First-principles data

According to BLYP, Zr₂Nb₂Zn in I4/mmm, No. 139 has an atomic volume of 20 Å3/atom.
According to r²SCAN, LaTi₂Si₂C in P4/mmm, No. 123 has a formation energy of -0.9 eV atom⁻¹.